Relaxed structures from a DFT study of MoH2Cp2 adsorbed on Mo(110) precovered with 1.1 (Cp) per nm²

They can include metastable forms and reference structures, such as a clean host or a free molecule. Learned potentials proposed many of the starting structures, and made any amorphous part.

A slab (C20H22Mo101), relaxed in rev-vdW-DF2 with the first 50 atoms held:
143
Lattice="13.6343 0 0 -4.5448 12.8545 0 0 0 25" pbc="T T F"
Mo 0 0 6
Mo 2.727 0 6
Mo 5.454 0 6
Mo 8.181 0 6
Mo 10.907 0 6
Mo -0.909 2.571 6
Mo 1.818 2.571 6
Mo 4.545 2.571 6
Mo 7.272 2.571 6
Mo 9.998 2.571 6
Mo -1.818 5.142 6
Mo 0.909 5.142 6
Mo 3.636 5.142 6
Mo 6.363 5.142 6
Mo 9.089 5.142 6
Mo -2.727 7.713 6
Mo 0 7.713 6
Mo 2.727 7.713 6
Mo 5.454 7.713 6
Mo 8.181 7.713 6
Mo -3.636 10.284 6
Mo -0.909 10.284 6
Mo 1.818 10.284 6
Mo 4.545 10.284 6
Mo 7.272 10.284 6
Mo 0.909 1.286 8.226
Mo 3.636 1.286 8.226
Mo 6.363 1.286 8.226
Mo 9.089 1.286 8.226
Mo 11.816 1.286 8.226
Mo 0 3.856 8.226
Mo 2.727 3.856 8.226
Mo 5.454 3.856 8.226
Mo 8.181 3.856 8.226
Mo 10.907 3.856 8.226
Mo -0.909 6.427 8.226
Mo 1.818 6.427 8.226
Mo 4.545 6.427 8.226
Mo 7.272 6.427 8.226
Mo 9.999 6.427 8.226
Mo -1.818 8.998 8.226
Mo 0.909 8.998 8.226
Mo 3.636 8.998 8.226
Mo 6.363 8.998 8.226
Mo 9.089 8.998 8.226
Mo -2.727 11.569 8.226
Mo 0 11.569 8.226
Mo 2.727 11.569 8.226
Mo 5.454 11.569 8.226
Mo 8.181 11.569 8.226
Mo 0.007 0.016 10.409
Mo 1.84 2.587 10.439
Mo 10.004 2.594 10.427
Mo -1.812 5.122 10.436
Mo 3.625 5.165 10.435
Mo -0.024 7.699 10.447
Mo 5.439 7.69 10.412
Mo 1.809 10.274 10.422
Mo 7.268 10.287 10.45
Mo 2.711 0.005 10.457
Mo 5.453 0.006 10.486
Mo 10.9 0.017 10.467
Mo -0.895 2.56 10.484
Mo 4.559 2.572 10.46
Mo 7.285 2.553 10.466
Mo 0.905 5.143 10.46
Mo 6.366 5.133 10.458
Mo 9.09 5.151 10.453
Mo 2.704 7.727 10.482
Mo 8.181 7.72 10.457
Mo 10.891 7.72 10.475
Mo -3.624 10.271 10.476
Mo -0.893 10.274 10.455
Mo 4.532 10.276 10.464
Mo 3.639 12.849 10.489
Mo 4.552 6.422 12.547
Mo -2.693 11.531 12.544
Mo 11.769 1.298 12.565
Mo 2.72 3.849 12.611
Mo 5.495 3.851 12.554
Mo 8.194 3.874 12.592
Mo 10.897 3.886 12.555
Mo -0.903 6.434 12.616
Mo 7.277 6.42 12.585
Mo 9.941 6.459 12.588
Mo 3.659 8.998 12.561
Mo 6.391 8.966 12.583
Mo 2.677 11.527 12.642
Mo -0.024 11.586 12.557
Mo 8.199 11.559 12.556
Mo 0.899 1.255 12.677
Mo 3.628 1.31 12.678
Mo 6.403 1.27 12.726
Mo 9.113 1.376 12.665
Mo 0.03 3.817 12.671
Mo 1.785 6.456 12.668
Mo -1.835 8.961 12.717
Mo 0.907 9.023 12.694
Mo 5.459 11.555 12.742
Mo 9.044 9.02 12.751
H 9.811 0.982 14.41
H 3.249 11.055 14.421
C 2.878 2.685 14.643
C 2.388 1.287 14.723
C 0.486 2.643 14.737
C 1.653 3.558 14.652
C 0.154 6.699 14.661
C -1.059 7.585 14.656
C 7.274 9.428 14.673
C 5.849 9.878 14.657
C 8.113 10.661 14.677
C 7.186 11.819 14.657
H 5.752 1.772 14.759
C 1.329 7.594 14.758
C -0.551 8.976 14.754
Mo 3.81 12.763 14.796
C 0.953 1.284 14.908
C 0.881 8.954 14.937
C 5.792 11.349 14.869
H 2.995 0.471 15.128
H 5.077 9.26 15.129
H 7.472 12.776 15.108
H -0.479 2.954 15.151
H -1.926 7.282 15.25
H 2.296 7.269 15.156
H -1.156 9.796 15.153
H 3.727 2.998 15.259
H 1.678 4.452 15.28
H 0.117 5.792 15.271
H 7.545 8.584 15.316
H 9.012 10.707 15.3
H 0.403 0.494 15.417
C 6.525 1.231 15.361
H 1.473 9.747 15.39
H 8.087 2.807 15.668
H 5.276 11.706 15.816
H 0.995 12.113 15.759
C 7.693 1.829 15.934
C 1.802 12.808 15.984
C 8.252 0.915 16.875
C 2.868 12.603 16.907
H 9.137 1.085 17.482
H 3.006 11.731 17.541
